At the DFT (r2SCAN) level, CsRbOsF6 [P312] shows a quadrupole coupling size (Rb) of 19.8 MHz, a highest NQR line (Rb) of 9.88 MHz, a field gradient Vzz (F) of 13.9 ×10²¹ V/m² and a field gradient's asymmetry (F) of 0.32.